Simulation summary

crystal	symmetry	case	theory	remark	electron work function [eV]	expt.
Al₂PdPtBa	Cmme	(110)-oriented surface, 6.7 Å film	v2-sregTM	-	3.36	-
AlCuCoTa	F-43m	(110)-oriented surface, 6.3 Å film	WC	-	4.45	-
Mg2Ga2Al3	C2/m	(110) surface, 11.2 Å film	r²SCAN+D4	-	3.68	-
D022 Ni₃W	-	(100)-oriented surface, 3.5 Å film	optB86b-vdW	-	5.18	-
Sn₃TaS₆Se₂	-	neutral missing sulfur atom (site 3 of 6) in a sheet, 36-atom cell	WC	doubtful	5.00	-
In₃PdIr₂Mg₃	P-62m	(10-10)-oriented surface, 6.6 Å film	HSE	-	4.14	-
Cu2ZnO3	Pmmn	(100) surface, 5.9 Å film	vdW-DF3-opt2	-	4.97	-
In₃Ir	Cmcm	(010)-oriented surface, 9.6 Å film	r²SCAN+D3(BJ)-ATM	-	4.04	-
Pt₂GeBi	Pbcm	(010)-oriented surface, 10.9 Å film	v2-sregTM	-	4.41	-
Ga₅AgCa₆	Cmmm	(010)-oriented surface, 15.3 Å film	GGA-PBEsol	doubtful: the cells may differ in a second way, such as a distortion that only some of them made, so their differences needn't come from the stated change	3.20	-
double perovskite PtCoLa₂O₆	-	(010)-oriented surface, 5.8 Å film	GGA-PBEsol	-	4.53	-
Ga₂AuLa₃	P4/mmm	(110)-oriented surface, 10.6 Å film	GGA-PBEsol	-	2.94	-
CoRh	P-3m1	(10-10)-oriented surface, 4.5 Å film	HSE	doubtful: the cells may be in different spin or electronic states, so their differences needn't come from the stated change	4.54	-
Co₂Fe₈Si	C2/m	(100)-oriented surface, 13.7 Å film	GGA-PBEsol	-	4.55	-
AgFeY₃	P2₁/m	(010)-oriented surface, 3.8 Å film	r²SCAN	-	2.89	-
Cu₆PdPt₅	P2/m	(001)-oriented surface, 6.5 Å film	HSE12s	-	5.23	-
VRu2Zn	Fm-3m	(110) surface, 8.4 Å film	HSE	-	4.63	-
Zn₄Au₃Rh₂	P-3m1	(10-10)-oriented surface, 7.4 Å film	r²SCAN	-	4.56	-
Mg5Sc3	I4/mmm	(100) surface, 12.6 Å film	r²SCAN	-	3.77	-
Ru₂Cr	P6₃/mmc	(10-10)-oriented surface, 3.6 Å film	LDA	-	4.17	-
NbHfLaN₃	P2₁/m	(100)-oriented surface, 16.7 Å film	vdW-DF-cx	-	3.36	-
MgYAl4	Immm	(100) surface, 8.9 Å film	MS-B86bl	-	3.97	-
NiSeS	-	nitrogen substitutional on sulfur in a sheet, 25% N	LDA	-	5.06	-
Nb₂B₃	Cmcm	(001)-oriented surface, 6.2 Å film	HSE12s	-	4.37	-
Co	P6/mmm	(0001) surface, 3.2 Å film	PBEsol+SOC	-	4.17	Co (P63/mmc): work function = 5.2 eV (single crystal, (0001) face, angle-resolved photoemission)
Mn6Ga5Al	Cmmm	(010) surface, 17.1 Å film	r²SCAN	-	4.44	-
RuTl₂Cl₂Br₄	C2/m	(110)-oriented surface, 11.3 Å film	GGA-PBEsol	-	5.84	-
AlAgY	P-6m2	(11-20)-oriented surface, 11.4 Å film	GGA-PBEsol	doubtful: the cells may differ in a second way, such as a distortion that only some of them made, so their differences needn't come from the stated change	3.89	-
Co₂BaSi₂	I4/mmm	(100)-oriented surface, 7.8 Å film	r²SCAN	-	2.74	-
AlBAs₂	P-4m2	(100)-oriented surface, 5.5 Å film	LDA	doubtful	5.20	-
ordered Ta₀.₅Nb₂.₅W	I4/mmm	(100)-oriented surface, 11.4 Å film	GGA-PBEsol	-	4.63	-
AlHf₆As₂	P-62m	(10-10)-oriented surface, 18.8 Å film	r²SCAN+SOC	-	3.72	-